First-principles data

Crystal; Case; Method; Remark; Result
clean (110) facet of Mo; "reaction Si(NCO)4 → Si(NCO)3* + NCO* at a full inhibitor layer of aniline (bound by aniline → C6H6N* + ½ H2; 2.6 per nm²), A = 1.54 nm², P = 10 Pa"; transition-state theory on r²SCAN+rVV10; "not checked against measurements; an unconfirmed saddle; the product can fall back, so it assumes a further step that takes 1 s; with estimated vibrations"; "log10(net TOF / s⁻¹) at 150 °C, without competing reactions -21.9; log10(net TOF / s⁻¹) at 250 °C, without competing reactions -21.5; log10(net TOF / s⁻¹) at 350 °C, without competing reactions -21.2"
α-cristobalite SiO2(101) with 4.9 Si-H per nm²; "reaction Ru(PhEt)(Et-chd) → Ru(PhEt)* + Et-chd (with further changes of bonds; Ru(PhEt)(Et-chd) = (1-ethyl-1,4-cyclohexadiene)(ethylbenzene)ruthenium), 1.63 nm² cell, gas at 10 Pa"; transition-state theory on optB88-vdW//r²SCAN+rVV10; "r2SCAN+rVV10 missed its lab check on sticking probabilities; a lower path may exist; an upper limit; from a constrained structure, not a true saddle; other bonds change too; with estimated vibrations"; "log10(net TOF / s⁻¹) at 150 °C, without competing reactions -9.0; log10(net TOF / s⁻¹) at 250 °C, without competing reactions -7.4; log10(net TOF / s⁻¹) at 350 °C, without competing reactions -6.3; log10(net TOF / s⁻¹) at 450 °C, without competing reactions -5.4"